Calculated properties

[hybrid DFT (HSE06)] hexagonal KTaSe2 in P63/mmc: V/N = 22.4 A^3/atom
[r²SCAN+rVV10] orthorhombic KCoTiO4 in Pma2: V/N = 12.8 A^3/atom
[r²SCAN+rVV10] KTlCl2 in P4/mmm: V/N = 26.7 A^3/atom
[r²SCAN+rVV10] triclinic Th2AsO5F in P-1: V/N = 15.7 A^3/atom